Relaxed structures from a DFT study of gaseous Co(CO)(NO)(thf); name: carbonyl(nitrosyl)(tetrahydrofuran)cobalt

They can include metastable forms and fragments. An ion may have rearranged or come apart. Learned potentials proposed many of the starting structures.

The neutral form of Co(CO)(NO)(thf) (5 C, 1 Co, 8 H, 1 N and 3 O atoms, singlet), relaxed in ωB97X-D3(BJ):
18
pbc="F F F"
Co -1.76 1.216 0.752
C -3.16 0.955 -0.335
O -4.127 0.89 -0.949
N -1.803 2.313 2.07
O -1.987 3.108 2.929
C 2.046 -0.511 -0.221
C 1.153 -1.521 -0.95
C -0.169 -0.771 -1.05
O -0.207 0.079 0.121
C 1.081 0.101 0.784
H 2.411 0.258 -0.921
H 2.918 -0.972 0.265
H 1.541 -1.813 -1.937
H 1.033 -2.434 -0.346
H -1.058 -1.418 -1.029
H -0.217 -0.126 -1.942
H 1.302 1.143 1.054
H 1.002 -0.499 1.705

The cation of Co(CO)(NO)(thf) (5 C, 1 Co, 8 H, 1 N and 3 O atoms, charge +1, doublet), relaxed in ωB97X-D3(BJ):
18
pbc="F F F"
Co -1.131 -1.574 0.914
C -1.612 -2.041 2.741
O -1.893 -2.307 3.796
N -1.905 -2.877 -0.05
O -1.896 -3.943 -0.461
C 0.547 1.54 -1.439
C 1.539 1.517 -0.272
C 1.295 0.149 0.341
O -0.138 -0.093 0.128
C -0.68 0.862 -0.85
H 0.935 0.963 -2.292
H 0.32 2.556 -1.789
H 1.309 2.312 0.455
H 2.583 1.639 -0.592
H 1.484 0.095 1.423
H 1.849 -0.65 -0.177
H -1.328 1.561 -0.299
H -1.278 0.293 -1.576

The anion of Co(CO)(NO)(thf) (5 C, 1 Co, 8 H, 1 N and 3 O atoms, charge -1, doublet), relaxed in ωB97X-D3(BJ):
18
pbc="F F F"
Co -1.977 1.872 -0.098
C -2.995 1.265 -1.338
O -3.675 0.824 -2.196
N -0.854 2.43 1.181
O -0.052 2.754 2.031
C 1.52 0.081 0.082
C 0.665 -0.52 -1.057
C -0.149 -1.619 -0.353
O 0.577 -1.945 0.832
C 1.048 -0.69 1.322
H 1.356 1.161 0.202
H 2.594 -0.094 -0.097
H -0.005 0.229 -1.507
H 1.299 -0.944 -1.852
H -0.266 -2.541 -0.942
H -1.151 -1.232 -0.087
H 0.226 -0.143 1.819
H 1.841 -0.89 2.058

The neutral form of Co(NO)(thf) (4 C, 1 Co, 8 H, 1 N and 2 O atoms, singlet), relaxed in ωB97X-D3(BJ):
16
pbc="F F F"
Co 0.701 -0.449 2.352
N 1.099 -0.781 3.965
O 1.362 -1.02 5.105
C -0.908 0.878 -1.344
C -0.01 -0.264 -1.828
C 0.212 -1.072 -0.555
O 0.142 -0.096 0.518
C -0.327 1.186 0.029
H -0.891 1.755 -2.006
H -1.952 0.538 -1.25
H 0.947 0.132 -2.204
H -0.467 -0.868 -2.624
H -0.582 -1.816 -0.384
H 1.19 -1.57 -0.502
H -1.052 1.577 0.756
H 0.536 1.87 -0.027

The cation of Co(NO)(thf) (4 C, 1 Co, 8 H, 1 N and 2 O atoms, charge +1, doublet), relaxed in ωB97X-D3(BJ):
16
pbc="F F F"
Co 0.128 1.19 2.166
N 0.21 2.007 3.651
O 0.267 2.556 4.646
C 0.353 -1.36 -1.18
C -0.536 -0.243 -1.735
C -0.235 0.918 -0.803
O 0.037 0.274 0.498
C 0.22 -1.182 0.322
H 1.399 -1.222 -1.495
H 0.03 -2.362 -1.497
H -0.306 0.009 -2.779
H -1.6 -0.521 -1.676
H 0.674 1.468 -1.089
H -1.071 1.616 -0.658
H 1.109 -1.476 0.897
H -0.676 -1.673 0.731

The anion of Co(NO)(thf) (4 C, 1 Co, 8 H, 1 N and 2 O atoms, charge -1, doublet), relaxed in ωB97X-D3(BJ):
16
pbc="F F F"
Co -0.986 1.098 -3.345
N 0.558 0.972 -2.28
O 1.687 0.592 -2.568
C 0.5 -1.091 0.339
C -0.995 -0.714 0.224
C -1.06 0.678 0.867
O 0.041 0.731 1.775
C 1.117 0.11 1.073
H 0.631 -2.018 0.922
H 0.966 -1.229 -0.647
H -1.628 -1.429 0.775
H -1.335 -0.681 -0.822
H -0.949 1.458 0.092
H -1.98 0.866 1.442
H 1.887 -0.162 1.812
H 1.548 0.819 0.343
